{"compound": "AsGa₃N₂", "space_group": "Cmc2₁", "system": "(010) slab, 8.9 Å thick film", "method": "HSE03", "theoretical energy band gap [eV]": 1.91}
{"compound": "Ge₃SSeTe", "space_group": "P3m1", "system": "(112̄0) slab, 7.9 Å thick film", "method": "WC", "remark": "doubtful: it includes the strain energy of another functional's geometry", "surface energy σ [J/m2]": 0.38}